* calcium difluoride in Fm-3m, no. 225, calcium-site phosphorus: HSE06 hybrid DFT (remark: this charge state isn't settled) distance from the P atom to its nearest neighbour, Ca (charge -5) 2.77 Å, displacement of the P atom from the lattice site (charge -5) 1.31 Å